DFT results

Task: estimate the r²SCAN+rVV10 result for a film of Ca(111) on BaAgSb(10-10).
Answer: shortest distance across 2.81 Å and interface dipole -0.292 eV